magnesium zinc oxide MgZn5O6 (P3m1), (0001) in-plane biaxial strain of +2%, no out-of-plane cell relaxation by DFT (PBEsol) → total energy per atom referenced to zero strain 8.735 meV atom⁻¹, avg. in-plane stress (+ = tension) 5.964 GPa
LiGaC (F-43m) by BLYP → V/N 11 Å³/atom
barium lead zirconium oxide BaPbZr2O6 (P4/mmm), [110] axis strained uniaxially by -3% by revPBE → V/N 15 Å³/atom
potassium sodium selenide K5NaSe3 (P-62m), at 1.5 GPa by DFT (PBE) → unit-cell parameter a 8.799 Å, unit cell dimension c 4.530 Å, mass density 2.490 g cm⁻³, average nearest-neighbour interatomic distance 3.045 Å, shortest Na–neighbor distance in the first coordination shell 2.718 Å, largest Na–ligand distance in the first coordination shell 2.718 Å
indium gallium sulfide InGaS2 (P-3m1), (0001) in-plane biaxial strain of +1.5%, no out-of-plane cell relaxation by HSE06@PBE → calculated minimum direct band gap 1.521 eV
indium gallium arsenide In2GaAs3 (I-4m2), fixed In2GaSb3 cell by DFT-LDA → softest optical mode frequency at q = 0 (negative if unstable) 54.97 cm^-1
potassium lead chloride KPbCl3 (Pm-3m) by r2SCAN meta-GGA → CBM effective mass 0.28 mₑ
rubidium iron gallium fluoride RbFeGaF6 (Imma) by r2SCAN meta-GGA → net magnetic moment μ 0.0 μB per atom
copper nickel oxide Cu2NiO3 (P42/mmc) by DFT-LDA → formation energy from the elements -0.9 eV atom⁻¹
hcp Mg, [11-20] axis strained uniaxially by +0.75% by DFT (PBEsol) → softest optical mode frequency at q = 0 (negative if unstable) 126.4 cm^-1
Al3PAsSb (Cm) by PET-OMat-S+D3(BJ) (machine-learned potential) → G_Hill 36.57 GPa, Hill Young's modulus E_H 93.41 GPa, Poisson's ratio (Voigt–Reuss–Hill average) 0.277, Vickers hardness H_V from an empirical formula 5.522 GPa, longitudinal sound speed in the polycrystalline material 5.744 km s⁻¹, transverse wave speed c_T in a polycrystalline solid 3.189 km s⁻¹
tantalum niobium oxide TaNbO5 (Cm), ε_biax = -1.5% in the (001) plane by DFT (PBE) → harmonic average of the effective mass of holes over crystal directions 1.308 mₑ, total energy per atom referenced to zero strain 4.366 meV atom⁻¹, avg. in-plane stress (+ = tension) -2.429 GPa
InCuAl2O4 (P-6m2) by DFT-LDA (remark: without LO-TO splitting) → highest phonon wavenumber at q = 0 (without LO–TO splitting) 817 cm^-1
hexagonal diamond Si (P63/mmc) by PET-OMAD-S (machine-learned potential) → softest optical mode frequency at q = 0 (negative if unstable) 82.74 cm^-1
cesium lithium indium chloride Cs2LiInCl6 (R-3m), ε_biax = +1.6% in the (0001) plane by HSE06@PBE → calculated electronic band gap 4.7 eV
RuCo2NiSi8 (Cm), at 4 GPa by DFT (PBEsol) → DOS near E_F (about ±0.4 eV) 0.342 states/eV per atom